First-principles data

r²SCAN predicts that amorphous indium zinc oxide with an atomic In:Zn ratio of 1:2 (non-defective) (remark: such values missed their lab check, which had only other elements; a learned potential made the glass) has a mean size of the quadrupole coupling C_Q of ¹¹⁵In (mean over 7 quenched samples) of 189 MHz, a mean size of the quadrupole coupling C_Q of ¹¹⁵In (lowest of 7 quenched samples) of 177 MHz, a mean size of the quadrupole coupling C_Q of ¹¹⁵In (highest of 7 quenched samples) of 205 MHz and a scatter (1σ) of the mean size of the quadrupole coupling C_Q of ¹¹⁵In (over 7 quenched samples) of 11 MHz.

HSE06 on r2SCAN geometries gives the 30 In atoms in amorphous In-Ga-Zn oxide (In:Ga:Zn = 5:1:6) (defect-free, quenched sample 5) (remark: such values missed their lab check, which had only other elements; a learned potential made the glass) a mean size of the quadrupole coupling C_Q of ¹¹⁵In (over all) of 205 MHz, a mean size of the quadrupole coupling C_Q of ¹¹⁵In (over the 19 bonded to 5 O) of 215 MHz and a mean size of the quadrupole coupling C_Q of ¹¹⁵In (over the 10 bonded to 6 O) of 188 MHz.